Computed values

Crystal	Space group	Case	Theory	Remark	Result
TiSi2-type TiGe<sub>2</sub>	-	(010) surface, film thickness 4.3 Å	DFT (PBEsol)	-	density of states within about 0.2 eV of the Fermi energy 0.732 states/eV per atom
orthorhombic VWSi<sub>4</sub>	Cmmm	-	DFT (PBEsol)	-	density of states within about 0.2 eV of the Fermi energy 0.325 states/eV per atom
orthorhombic Al<sub>2</sub>Cu	Immm	(110) surface, film thickness 6.8 Å	DFT (PBE)	-	density of states within about 0.2 eV of the Fermi energy 0.386 states/eV per atom
cubic Nb	Im-3m	-	PW91	-	density of states within about 0.2 eV of the Fermi energy 1.538 states/eV per atom; average electron speed at the Fermi level 5.535 10⁵ m/s
orthorhombic NiSi	Pmmn	(100) surface, film thickness 10.4 Å	DFT (PBEsol)	-	density of states within about 0.2 eV of the Fermi energy 0.359 states/eV per atom
Li	-	thin (110)-oriented layer, ≈11 Å thick, Li → Cd substitution at the outermost Li sites	WC	-	density of states within about 0.2 eV of the Fermi energy 0.525 states/eV per atom
TaVC2	P4/mmm	(110) surface, 6.5 Å film	DFT (PBEsol)	-	density of states within about 0.2 eV of the Fermi energy 0.643 states/eV per atom
TiNbGe2Si2	C2	-	DFT (PBEsol)	-	density of states within about 0.2 eV of the Fermi energy 0.280 states/eV per atom
orthorhombic TiW	Cmmm	-	DFT (PBEsol)	-	density of states within about 0.2 eV of the Fermi energy 1.403 states/eV per atom; average electron speed at the Fermi level 3.981 10⁵ m/s
orthorhombic ordered PtGe<sub>0.5</sub>Si<sub>0.5</sub>	Pmn2<sub>1</sub>	(100) surface, film thickness 7.2 Å	DFT (PBEsol)	-	density of states within about 0.2 eV of the Fermi energy 0.406 states/eV per atom
TaMoC2	Imm2	(100) surface, 5.9 Å film	vdW-DF2	-	density of states within about 0.2 eV of the Fermi energy 0.524 states/eV per atom
RuNiAl<sub>2</sub>	-	thin (110)-oriented layer, ≈10 Å thick, Al → Si substitution at the outermost Al sites	DFT (PBE)	-	density of states within about 0.2 eV of the Fermi energy 0.325 states/eV per atom
cubic LiLu<sub>2</sub>Pt	Fm-3m	(110) surface, film thickness 9.6 Å	DFT (PBEsol)	-	density of states within about 0.2 eV of the Fermi energy 0.860 states/eV per atom
rock-salt LaAs	Fm-3m	(001) surface, 9.3 Å film	DFT (PBEsol)	doubtful	density of states within about 0.2 eV of the Fermi energy 0.054 states/eV per atom
tetragonal Zr<sub>2</sub>Si	I4/mcm	(101) surface, film thickness 6.2 Å	RPBE	-	density of states within about 0.2 eV of the Fermi energy 1.001 states/eV per atom
rock salt HfC	Fm-3m	(110) surface, film thickness 13.0 Å	DFT (PBEsol)	-	density of states within about 0.2 eV of the Fermi energy 0.315 states/eV per atom
RuNiGeSi	P21	(001) surface, 13.9 Å film	DFT (PBEsol)	-	density of states within about 0.2 eV of the Fermi energy 0.456 states/eV per atom
orthorhombic AlSb	Cmcm	-	DFT (PBEsol)	-	density of states within about 0.2 eV of the Fermi energy 0.323 states/eV per atom
trigonal PtNiTe<sub>2</sub>	P-3m1	(10-10) surface, film thickness 7.2 Å	DFT (PBE)	-	density of states within about 0.2 eV of the Fermi energy 0.578 states/eV per atom
tetragonal Hf<sub>2</sub>CN	P4/mmm	(110) surface, film thickness 6.8 Å	DFT (PBE)	-	density of states within about 0.2 eV of the Fermi energy 0.254 states/eV per atom
trigonal NiZnSn<sub>2</sub>	P-3m1	-	DFT-LDA	-	density of states within about 0.2 eV of the Fermi energy 0.390 states/eV per atom; average electron speed at the Fermi level 8.832 10⁵ m/s
monoclinic Ni<sub>2</sub>Al<sub>5</sub>	C2/m	(100) surface, film thickness 8.9 Å	r2SCAN meta-GGA	-	density of states within about 0.2 eV of the Fermi energy 0.332 states/eV per atom
hexagonal Mn<sub>3</sub>Ir	P6<sub>3</sub>/mmc	(10-10) surface, film thickness 13.4 Å	WC	doubtful	density of states within about 0.2 eV of the Fermi energy 1.016 states/eV per atom
orthorhombic ZrCoH<sub>3</sub>	Cmcm	(100) surface, film thickness 3.5 Å	DFT-LDA	-	density of states within about 0.2 eV of the Fermi energy 0.420 states/eV per atom; spin polarisation in the vicinity of the Fermi level -14.26 %; largest on-site spin moment 1.135 μ_B
Ag3O4	P21/c	(010) surface, 13.8 Å film	DFT-LDA	-	density of states within about 0.2 eV of the Fermi energy 0.586 states/eV per atom
Hf2CSi	Pmn21	(100) surface, 8.0 Å film	DFT (PBEsol)	-	density of states within about 0.2 eV of the Fermi energy 0.530 states/eV per atom
orthorhombic ordered Hf<sub>0.5</sub>Ti<sub>0.5</sub>Si	Pmc2<sub>1</sub>	(010) surface, film thickness 5.1 Å	vdW-DF-cx	-	density of states within about 0.2 eV of the Fermi energy 1.057 states/eV per atom
rhombohedral CoNiSi<sub>4</sub>	R-3m	(10-10) surface, film thickness 4.4 Å	r2SCAN meta-GGA	-	density of states within about 0.2 eV of the Fermi energy 0.393 states/eV per atom
monoclinic CuAu<sub>2</sub>	C2/c	(001) surface, film thickness 4.6 Å	DFT (PBEsol)	-	density of states within about 0.2 eV of the Fermi energy 0.328 states/eV per atom
rhombohedral NiPt	R-3m	(10-10) surface, film thickness 5.5 Å	DFT (PBE)	-	density of states within about 0.2 eV of the Fermi energy 1.608 states/eV per atom; spin polarisation in the vicinity of the Fermi level -61.22 %; largest on-site spin moment 0.914 μ_B
orthorhombic Hf<sub>2</sub>ZrMoPb<sub>2</sub>	Immm	-	DFT (PBE)	-	density of states within about 0.2 eV of the Fermi energy 0.528 states/eV per atom
rutile CrO2	P42/mnm	-	DFT-LDA	-	density of states within about 0.2 eV of the Fermi energy 0.252 states/eV per atom; spin polarisation in the vicinity of the Fermi level 100 %; largest on-site spin moment 2.188 μ_B